When Zn4NbZr5 (#123) is calculated with r²SCAN, the imaginary part of the interband dielectric function at 3 eV is 16 and the imaginary part of the interband dielectric function at 5 eV is 8.2.
We ran r²SCAN on Mg4PdSn2 (Cmmm) and found that its imaginary part of the interband dielectric function at 0.5 eV is 60, its imaginary part of the interband dielectric function at 0.75 eV is 63, its imaginary part of the interband dielectric function at 1 eV is 32, its imaginary part of the interband dielectric function at 1.25 eV is 18, its imaginary part of the interband dielectric function at 1.5 eV is 14 and its imaginary part of the interband dielectric function at 2 eV is 16.
We ran r²SCAN on PtRh2MgB (#123) and found that its imaginary part of the interband dielectric function at 0.5 eV is 20, its imaginary part of the interband dielectric function at 0.75 eV is 18, its imaginary part of the interband dielectric function at 1 eV is 18, its imaginary part of the interband dielectric function at 1.25 eV is 23, its imaginary part of the interband dielectric function at 1.5 eV is 34 and its imaginary part of the interband dielectric function at 2 eV is 29.
We ran r²SCAN on AuAgSr2 (#38) and found that its imaginary part of the interband dielectric function at 3 eV is 5.3 and its imaginary part of the interband dielectric function at 5 eV is 3.7.
We ran r²SCAN on GaY4Se3 (#221) and found that its imaginary part of the interband dielectric function at 3 eV is 5.6 and its imaginary part of the interband dielectric function at 5 eV is 7.2.
We ran r²SCAN on Pd4Zr3 (#148) and found that its imaginary part of the interband dielectric function at 3 eV is 14 and its imaginary part of the interband dielectric function at 5 eV is 11.
We ran r²SCAN on Pd4CaSb2 (#136) and found that its imaginary part of the interband dielectric function at 3 eV is 7.4 and its imaginary part of the interband dielectric function at 5 eV is 5.2.
When PtSrAs2 (#10) is calculated with r²SCAN, the imaginary part of the interband dielectric function at 3 eV is 9.8 and the imaginary part of the interband dielectric function at 5 eV is 9.3.
When Y2FeZn (P4/mmm) is calculated with r²SCAN, the imaginary part of the interband dielectric function at 3 eV is 13 and the imaginary part of the interband dielectric function at 5 eV is 6.7.
When ScAu3 (Pmmn) is calculated with r²SCAN, the imaginary part of the interband dielectric function at 0.5 eV is 71, the imaginary part of the interband dielectric function at 0.75 eV is 40, the imaginary part of the interband dielectric function at 1 eV is 26, the imaginary part of the interband dielectric function at 1.25 eV is 18, the imaginary part of the interband dielectric function at 1.5 eV is 19 and the imaginary part of the interband dielectric function at 2 eV is 15.
When RhLa3C4 (#12) is calculated with r²SCAN, the imaginary part of the interband dielectric function at 3 eV is 8.4 and the imaginary part of the interband dielectric function at 5 eV is 6.4.
We ran r²SCAN on Sn2Ga5In4 (#10) and found that its imaginary part of the interband dielectric function at 3 eV is 7.9 and its imaginary part of the interband dielectric function at 5 eV is 2.1.